Within PBEsol, TaIr2RuSi2 (I4mm) is found to have a Voigt–Reuss–Hill shear modulus of 140.9 GPa, a Hill Young's modulus E_H of 363.8 GPa, a highest zone-center phonon frequency of the computed cell of 457.2 cm⁻¹, an enthalpy of mixing ΔH_mix from the P4/mmm end members TaRu3Si2 and TaIr3Si2 of -87.89 meV atom⁻¹, a Voigt-Reuss-Hill Poisson ratio ν_VRH of 0.291 and a polycrystalline P-wave velocity of 5.699 km/s.

Within EAM (force field), CoNi3Pt3 (Imm2, no. 44) is found to have a Voigt–Reuss–Hill shear modulus of 56.67 GPa, a Hill Young's modulus E_H of 155.6 GPa, a Voigt-Reuss-Hill Poisson ratio ν_VRH of 0.373, a polycrystalline P-wave velocity of 4.231 km/s, a v_t (polycrystal) of 1.906 km/s and a θ_D from the mean sound velocity of 275.9 K.

Within PET-OMat-S (machine-learned potential), FeO6RuSr (P312, no. 149) is found to have a Voigt–Reuss–Hill shear modulus of 34.54 GPa, a Hill Young's modulus E_H of 91.52 GPa, a highest zone-center phonon frequency of the computed cell of 662.3 cm⁻¹, an enthalpy of mixing ΔH_mix from the P-31m end members SrRu2O6 and SrFe2O6 of -61.00 meV atom⁻¹, a Voigt-Reuss-Hill Poisson ratio ν_VRH of 0.325 and a polycrystalline P-wave velocity of 5.451 km/s.

Within PET-OMat-S (machine-learned potential), Co2Ag3Cu3 (R-3m) is found to have a Voigt–Reuss–Hill shear modulus of 38.98 GPa, a Hill Young's modulus E_H of 105.9 GPa, a single-crystal elastic constant C11 of 200.1 GPa, a single-crystal elastic constant C12 of 106.5 GPa, a single-crystal elastic constant C13 of 80.14 GPa and a single-crystal elastic constant C33 of 193.2 GPa.

Within PET-OMAD-S (machine-learned potential), AgCu3Ga4Pt8 (Immm, no. 71) is found to have a Voigt–Reuss–Hill shear modulus of 60.93 GPa, a Hill Young's modulus E_H of 165.6 GPa, a highest zone-center phonon frequency of the computed cell of 221.0 cm⁻¹, an enthalpy of mixing ΔH_mix from the I4/mmm end members Pt2CuGa and Pt2AgGa of 1.973 meV atom⁻¹, a Voigt-Reuss-Hill Poisson ratio ν_VRH of 0.359 and a polycrystalline P-wave velocity of 4.191 km/s.

Within PET-OMat-S (machine-learned potential), uranium monobismuthide (UBi) (Fm-3m, no. 225) is found to have a Voigt–Reuss–Hill shear modulus of 19.46 GPa, a Hill Young's modulus E_H of 51.99 GPa, a single-crystal elastic constant C11 of 152.6 GPa, a single-crystal elastic constant C12 of 2.89 GPa, a single-crystal elastic constant C44 of 4.06 GPa and a Voigt-Reuss-Hill Poisson ratio ν_VRH of 0.336.

GaLa2Pd (P4/mmm, no. 123) was studied in PET-OMat-S (machine-learned potential), where its Voigt–Reuss–Hill shear modulus equals 19.92 GPa, its Hill Young's modulus E_H equals 53.59 GPa, its single-crystal elastic constant C11 equals 87.82 GPa, its single-crystal elastic constant C12 equals 48.75 GPa, its single-crystal elastic constant C13 equals 42.86 GPa and its single-crystal elastic constant C33 equals 77.18 GPa.

TiZnZr4 (Cmmm, no. 65) was studied in MACE-MPA-0 (machine-learned potential), where its Voigt–Reuss–Hill shear modulus equals 30.10 GPa, its Hill Young's modulus E_H equals 81.50 GPa, its Voigt-Reuss-Hill Poisson ratio ν_VRH equals 0.354, its polycrystalline P-wave velocity equals 4.546 km/s, its v_t (polycrystal) equals 2.161 km/s and its θ_D from the mean sound velocity equals 264.3 K.

Within PET-OMat-S (machine-learned potential), PdNi7 (P4/mmm) is found to have a Voigt–Reuss–Hill shear modulus of 84.91 GPa, a Hill Young's modulus E_H of 222.7 GPa, a single-crystal elastic constant C11 of 326.2 GPa, a single-crystal elastic constant C12 of 103.2 GPa, a single-crystal elastic constant C13 of 165.6 GPa and a single-crystal elastic constant C33 of 252.0 GPa.

InNiSc2 (P4/mmm, no. 123) was studied in MACE-MPA-0 (machine-learned potential), where its Voigt–Reuss–Hill shear modulus equals 39.78 GPa, its Hill Young's modulus E_H equals 102.3 GPa, its single-crystal elastic constant C11 equals 130.1 GPa, its single-crystal elastic constant C12 equals 44.14 GPa, its single-crystal elastic constant C13 equals 65.38 GPa and its single-crystal elastic constant C33 equals 108.5 GPa.

Al4As2GaN3 (P1, no. 1) was studied in PBEsol, where its Voigt–Reuss–Hill shear modulus equals 66.09 GPa, its Hill Young's modulus E_H equals 168.7 GPa, its highest zone-center phonon frequency of the computed cell equals 628.6 cm⁻¹, its enthalpy of mixing ΔH_mix from the C2 end members Ga5N3As2 and Al5N3As2 equals 18.83 meV atom⁻¹, its Voigt-Reuss-Hill Poisson ratio ν_VRH equals 0.276 and its calculated Vickers hardness (empirical relation) equals 9.980 GPa.

Li2MgCoF6 (R3) was studied in MACE-MPA-0 (machine-learned potential), where its Voigt–Reuss–Hill shear modulus equals 37.99 GPa, its Hill Young's modulus E_H equals 95.25 GPa, its single-crystal elastic constant C11 equals 117.4 GPa, its single-crystal elastic constant C12 equals 38.77 GPa, its single-crystal elastic constant C13 equals 39.03 GPa and its single-crystal elastic constant C33 equals 111.8 GPa.

Within Stillinger-Weber (force field), Cd6S2SeTe3 (Cm, no. 8) is found to have a Voigt–Reuss–Hill shear modulus of 26.09 GPa, a Hill Young's modulus E_H of 66.44 GPa, a highest zone-center phonon frequency of the computed cell of 353.6 cm⁻¹, an enthalpy of mixing ΔH_mix from the Cm end members Cd6S5Se and Cd6Te5Se of 21.66 meV atom⁻¹, a Voigt-Reuss-Hill Poisson ratio ν_VRH of 0.273 and a polycrystalline P-wave velocity of 3.864 km/s.

AgCuAl4 (P3m1) was studied in EAM (force field), where its Voigt–Reuss–Hill shear modulus equals 32.30 GPa, its Hill Young's modulus E_H equals 87.05 GPa, its single-crystal elastic constant C11 equals 149.1 GPa, its single-crystal elastic constant C12 equals 78.18 GPa, its single-crystal elastic constant C13 equals 68.31 GPa and its single-crystal elastic constant C33 equals 132.6 GPa.

Within PET-MAD-S 1.6 (machine-learned potential), Cs2AgBiI5Br (I4mm) is found to have a Voigt–Reuss–Hill shear modulus of 8.14 GPa, a Hill Young's modulus E_H of 21.48 GPa, a highest zone-center phonon frequency of the computed cell of 136.3 cm⁻¹, a Voigt-Reuss-Hill Poisson ratio ν_VRH of 0.319, a polycrystalline P-wave velocity of 2.470 km/s and a v_t (polycrystal) of 1.274 km/s.

Within r²SCAN, lanthanum lutetium oxide (LaLuO3) (P-6m2, no. 187) is found to have a Voigt–Reuss–Hill shear modulus of 38.04 GPa, a Hill Young's modulus E_H of 102.5 GPa, a single-crystal elastic constant C11 of 146.4 GPa, a single-crystal elastic constant C12 of 99.78 GPa, a single-crystal elastic constant C13 of 50.81 GPa and a single-crystal elastic constant C33 of 343.8 GPa.

PSiTa (P4/nmm, no. 129) was studied in PET-OMat-S (machine-learned potential), where its Voigt–Reuss–Hill shear modulus equals 116.2 GPa, its Hill Young's modulus E_H equals 285.4 GPa, its single-crystal elastic constant C11 equals 292.1 GPa, its single-crystal elastic constant C12 equals 126.1 GPa, its single-crystal elastic constant C13 equals 86.27 GPa and its single-crystal elastic constant C33 equals 402.5 GPa.

Within r²SCAN, Y2Se2Te (Immm) is found to have a Voigt–Reuss–Hill shear modulus of 23.58 GPa, a Hill Young's modulus E_H of 59.78 GPa, a Voigt-Reuss-Hill Poisson ratio ν_VRH of 0.267, a polycrystalline P-wave velocity of 3.945 km/s, a v_t (polycrystal) of 2.223 km/s and a θ_D from the mean sound velocity of 231.3 K.

Cu2S3Zr (P2_1/m, no. 11) was studied in MACE-MPA-0+D3(BJ) (machine-learned potential) (remark: doubtful: the cell is unstable against strain in DFT), where its Voigt–Reuss–Hill shear modulus equals 32.12 GPa, its Hill Young's modulus E_H equals 82.05 GPa and its Voigt-Reuss-Hill Poisson ratio ν_VRH equals 0.277.

Within SevenNet-l3i5 (machine-learned potential), Ga8MgNi6 (R-3, no. 148) is found to have a Voigt–Reuss–Hill shear modulus of 37.93 GPa, a Hill Young's modulus E_H of 102.1 GPa, a single-crystal elastic constant C11 of 154.0 GPa, a single-crystal elastic constant C12 of 79.97 GPa, a single-crystal elastic constant C13 of 76.96 GPa and a single-crystal elastic constant C33 of 235.2 GPa.

Within EAM (force field), Co5NiPdPt5 (Cm, no. 8) is found to have a Voigt–Reuss–Hill shear modulus of 64.47 GPa, a Hill Young's modulus E_H of 176.8 GPa, a highest zone-center phonon frequency of the computed cell of 250.7 cm⁻¹, a Voigt-Reuss-Hill Poisson ratio ν_VRH of 0.371, a polycrystalline P-wave velocity of 4.511 km/s and a v_t (polycrystal) of 2.043 km/s.

Within SevenNet-l3i5 (machine-learned potential), ZnCd5SnO8 (Immm) (remark: doubtful: the cell is unstable against strain in DFT) is found to have a Voigt–Reuss–Hill shear modulus of 23.99 GPa, a Hill Young's modulus E_H of 66.76 GPa, a Voigt-Reuss-Hill Poisson ratio ν_VRH of 0.392, a polycrystalline P-wave velocity of 4.401 km/s, a v_t (polycrystal) of 1.857 km/s and a θ_D from the mean sound velocity of 259.9 K.

KC2N5H4O6 (P1, no. 1) was studied in rVV10, where its Voigt–Reuss–Hill shear modulus equals 5.94 GPa, its Hill Young's modulus E_H equals 16.23 GPa and its Voigt-Reuss-Hill Poisson ratio ν_VRH equals 0.366.

AlAs8Ga4Sc3 (Pm, no. 6) was studied in PET-OMat-S (machine-learned potential), where its Voigt–Reuss–Hill shear modulus equals 15.91 GPa, its Hill Young's modulus E_H equals 43.57 GPa, its highest zone-center phonon frequency of the computed cell equals 337.1 cm⁻¹, its Voigt-Reuss-Hill Poisson ratio ν_VRH equals 0.369, its polycrystalline P-wave velocity equals 4.285 km/s and its v_t (polycrystal) equals 1.950 km/s.

cubic antiperovskite Ca3GeO (Pm-3m) was studied in LDA, where its Voigt–Reuss–Hill shear modulus equals 57.52 GPa, its Hill Young's modulus E_H equals 135.8 GPa, its single-crystal elastic constant C11 equals 151.7 GPa, its single-crystal elastic constant C12 equals 30.39 GPa, its single-crystal elastic constant C44 equals 55.52 GPa and its Voigt-Reuss-Hill Poisson ratio ν_VRH equals 0.180.

Within PET-OMat-S (machine-learned potential), Au4Ga4Ni3PdPt4 (I4mm, no. 107) is found to have a Voigt–Reuss–Hill shear modulus of 40.17 GPa, a Hill Young's modulus E_H of 111.2 GPa, a highest zone-center phonon frequency of the computed cell of 251.2 cm⁻¹, an enthalpy of mixing ΔH_mix from the P4mm end members PtPdAuGa and PtNiAuGa of 10.86 meV atom⁻¹, a Voigt-Reuss-Hill Poisson ratio ν_VRH of 0.385 and a polycrystalline P-wave velocity of 3.802 km/s.

FeIn3Ir4O14 (R-3m, no. 166) was studied in PET-OMat-S (machine-learned potential), where its Voigt–Reuss–Hill shear modulus equals 82.98 GPa, its Hill Young's modulus E_H equals 214.9 GPa, its highest zone-center phonon frequency of the computed cell equals 715.4 cm⁻¹, its Voigt-Reuss-Hill Poisson ratio ν_VRH equals 0.295, its polycrystalline P-wave velocity equals 5.640 km/s and its v_t (polycrystal) equals 3.042 km/s.

Within PET-OMat-S (machine-learned potential), La2AsBi (R-3m) is found to have a Voigt–Reuss–Hill shear modulus of 28.52 GPa, a Hill Young's modulus E_H of 72.64 GPa, a single-crystal elastic constant C11 of 87.72 GPa, a single-crystal elastic constant C12 of 30.57 GPa, a single-crystal elastic constant C13 of 41.59 GPa and a single-crystal elastic constant C33 of 77.99 GPa.

CuIn4Pd (I422, no. 97) was studied in PET-OMAD-S (machine-learned potential), where its Voigt–Reuss–Hill shear modulus equals 19.15 GPa, its Hill Young's modulus E_H equals 53.18 GPa, its single-crystal elastic constant C11 equals 108.2 GPa, its single-crystal elastic constant C12 equals 65.99 GPa, its single-crystal elastic constant C13 equals 67.15 GPa and its single-crystal elastic constant C33 equals 101.5 GPa.

Within SevenNet-0 (machine-learned potential), Al5GaTi8 (Immm, no. 71) is found to have a Voigt–Reuss–Hill shear modulus of 36.79 GPa, a Hill Young's modulus E_H of 99.59 GPa, a highest zone-center phonon frequency of the computed cell of 463.0 cm⁻¹, an enthalpy of mixing ΔH_mix from the P6/mmm end members Ti4Al3 and Ti4Ga3 of -5.872 meV atom⁻¹, a Voigt-Reuss-Hill Poisson ratio ν_VRH of 0.353 and a polycrystalline P-wave velocity of 6.220 km/s.

Within PET-OMAD-S (machine-learned potential), Ba3Se3SrTe (Immm, no. 71) is found to have a Voigt–Reuss–Hill shear modulus of 20.32 GPa, a Hill Young's modulus E_H of 51.47 GPa, a highest zone-center phonon frequency of the computed cell of 141.0 cm⁻¹, an enthalpy of mixing ΔH_mix from the I4/mmm end members Ba4Se3Te and Sr4Se3Te of 10.30 meV atom⁻¹, a Voigt-Reuss-Hill Poisson ratio ν_VRH of 0.266 and a polycrystalline P-wave velocity of 3.563 km/s.

Within SevenNet-0 (machine-learned potential), Ag4Hg2OSSn2Te6 (Cm, no. 8) is found to have a Voigt–Reuss–Hill shear modulus of 4.30 GPa, a Hill Young's modulus E_H of 12.00 GPa, a highest zone-center phonon frequency of the computed cell of 595.3 cm⁻¹, a Voigt-Reuss-Hill Poisson ratio ν_VRH of 0.396, a polycrystalline P-wave velocity of 1.997 km/s and a v_t (polycrystal) of 0.830 km/s.